At the Stillinger-Weber (force field) level, ordered Cd0.5Zn0.5S (P-4m2) (-4.5% uniaxial deformation along [100], cell otherwise fixed) shows a lowest Γ-point phonon frequency excluding acoustic modes (imaginary reported as negative) of 139.4 1/cm.
According to DFT (PBE), ScGaAl2O6 (R3) (+1.5% (0001) biaxial strain) has an atomic volume of 10 Å³ per atom.
At the DFT (PBEsol) level, TaNbP2 (Pmm2) (+0.5% uniaxial strain along [100]) shows a lattice parameter a of 3.302 angstrom, a lattice parameter b of 3.313 angstrom, a c of 5.685 angstrom, a crystallographic density Dx of 8.966 g/cc, an avg. NN distance rNN of 2.519 angstrom and a minimum first-shell coordination distance d_min of P of 2.518 angstrom.
According to HSE06@PBE, Mg3Zn3S5Se (P3m1) (-2.25% [11-20] uniaxial strain) has a theoretical minimum direct energy gap of 2.782 eV.
According to DFT (PBE), ScVSi2 (Pmc21) (+4.5% uniaxial deformation along [001], cell otherwise fixed) has a near-Fermi-level density of states (DOS, window half-width ≈ 0.2 eV) of 0.468 states/eV per atom, a strain energy Es of 16.20 meV atom⁻¹ and an axial stress under uniaxial loading (tensile positive) of 7.359 GPa.
At the vdW-DF level, Li2TaNbO6 (R-3) shows a harmonic average of the effective mass of holes over crystal directions of 1.862 mₑ, a modulus of rigidity (Hill average) of 94.15 GPa, a Hill-averaged Young's modulus of 229.8 GPa, a second-order elastic constant C11 of 253.8 GPa and a second-order elastic constant C12 of 45.98 GPa.
At the DFT-LDA level, ordered W0.125Mo0.875 (P2/m) (+2.4% (100) biaxial strain) shows a near-Fermi-level density of states (DOS, window half-width ≈ 0.2 eV) of 0.641 states/eV per atom and a mean biaxial stress (tension positive) of 10.15 GPa.
According to r2SCAN+rVV10, LiInSe2 (Pna21) has an average electron effective mass of 0.25 mₑ.
According to PBE+U, GdMnP (P-62m) has a lattice parameter a of 6.927 angstrom and a c of 3.930 angstrom.
At the PBE+D3(BJ) level, 1T-HfS2 (P-3m1) shows a lowest Γ-point phonon frequency excluding acoustic modes (imaginary reported as negative) of 152.6 1/cm.
According to MACE-MPA-0 (machine-learned potential), ordered Ta1.5Nb1.5Si (R32) has a second-order elastic constant C44 of 121.4 GPa.
At the PBE+D3(BJ) level, WTi2ReS8 (P-6m2) (+1.6% (0001) biaxial strain) shows a theoretical band gap of 0.0 eV.
According to DFT-LDA, bcc Sr has a near-Fermi-level density of states (DOS, window half-width ≈ 0.2 eV) of 0.817 states/eV per atom, a ⟨vF⟩ of 3.328 10⁵ m/s, an intraband plasma frequency ωp (isotropic average) of 2.675 eV and a mean ρ0 × λ over crystal directions of 30.50 10⁻¹⁶ Ω m².
According to r2SCAN meta-GGA, ordered Zr0.5Ti0.5N (P-6m2) has a lattice parameter a of 3.069 angstrom, a c of 5.305 angstrom, a crystallographic density Dx of 6.412 g/cc, an avg. NN distance rNN of 2.194 angstrom and a closest interatomic contact involving titanium of 2.175 angstrom.
At the DFT-LDA level, SnSi2Ge3 (I-4m2) shows a B0 of 75 GPa.
At the r2SCAN meta-GGA level, B3N2As (P3m1) (using the B3N2P cell parameters) shows a near-Fermi-level density of states (DOS, window half-width ≈ 0.2 eV) of 0.076 states/eV per atom.
At the PBE+U level, Co2NiBi6O18 (P321) shows a lattice parameter a of 9.032 angstrom and a c of 5.016 angstrom.
At the DFT (PBE) level, Cd3ZnS2Se2 (Pm) shows an atomic volume of 26 Å³ per atom.
At the DFT (PBE) level, a two-dimensional crystal of HfVSe2Te2 shows an avg. NN distance rNN of 2.639 angstrom, a geometric thickness (center to center of the outermost atoms) of 3.412 angstrom, a lattice parameter a of 3.695 angstrom, a lattice parameter b of 6.400 angstrom and an average of the 6 shortest interatomic distances from the V site of 2.664 angstrom.
According to r2SCAN meta-GGA, rock salt PbSe (remark: without LO-TO splitting) has an ω_max(Γ) of 32 1/cm. In experiments on it, the zone-centre TO phonon is 44 cm⁻¹ (300 K).
According to CHGNet 0.3.0 (machine-learned potential), Al (Fm-3m) has a modulus of rigidity (Hill average) of 9.34 GPa, a Hill-averaged Young's modulus of 26.41 GPa, a second-order elastic constant C11 of 60.29 GPa, a second-order elastic constant C12 of 46.43 GPa, a second-order elastic constant C44 of 11.40 GPa and a polycrystalline Poisson's ratio ν (Hill average) of 0.414. Experiment gives it a shear modulus of 26 GPa (fcc), a Young's modulus of 70 GPa (fcc), a C11 of 108 GPa (fcc, single crystal, 298 K), a C12 of 61.3 GPa (fcc), a C44 of 28.4 GPa (cubic, single crystal) and a Poisson's ratio of 0.345 (fcc).
At the HSE06@PBE level, Y2TaNbO8 (C222) (P = 3 GPa) shows a theoretical band gap of 4.1 eV.
According to PET-MAD-S 1.6 (machine-learned potential), a two-dimensional crystal of ZrS2 has an average two-dimensional elastic modulus E2D of 73.89 N/m.
At the DFT (PBE) level, Li2DyCo (P-43m) shows an atomic volume of 17 Å³ per atom.
At the PBE0@PBE level, defect chalcopyrite CdAl2S4 (+2.4% (110) biaxial strain) shows a theoretical band gap of 4.4 eV. In experiments on unstrained CdAl2S4 (tetragonal, I-4), the band gap is 4.2 eV (approximate).
At the r2SCAN+rVV10 level, SnReSe2Te2 (Pm) (remark: doubtful: the average over energy may be far from the value at the Fermi level itself, and can even change the other way) shows a near-Fermi-level density of states (DOS, window half-width ≈ 0.2 eV) of 0.435 states/eV per atom.
At the DFT (PBEsol) level, Cs2SbCl6 (I41/amd) shows an atomic volume of 31 Å³ per atom.
At the DFT (PBE) level, LiNbO3 (R-3) (R3 atomic arrangement with 57% mixed pairs) (remark: doubtful: it includes the strain energy of another functional's geometry) shows a formation energy per atom of -2.5 eV/atom. Experimentally, LiNbO3 (hexagonal, R3c) has a formation enthalpy of -1365.2 kJ/mol (298 K).
According to DFT-LDA, Ge4SSe3 (Pm) (-2.4% biaxial strain in the (001) plane, other dimensions held) (remark: doubtful: the gap is so narrow that the bands may be inverted) has an average electron effective mass of 0.19 mₑ.
According to GFN1-xTB (tight binding), ordered Ge0.3Si0.7 (R3m) (+0.8% (010) biaxial strain) (remark: doubtful) has an average electron effective mass of 0.35 mₑ.
At the PET-OMat-S (machine-learned potential) level, β1-NiZn (P4/mmm) shows a modulus of rigidity (Hill average) of 60.58 GPa, a Hill-averaged Young's modulus of 160.0 GPa, a second-order elastic constant C11 of 223.1 GPa, a second-order elastic constant C12 of 89.62 GPa, a second-order elastic constant C13 of 136.0 GPa and a second-order elastic constant C33 of 170.4 GPa.
At the DFT (PBEsol) level, CeAg2P2 (P4/nmm) shows an atomic volume of 19 Å³ per atom.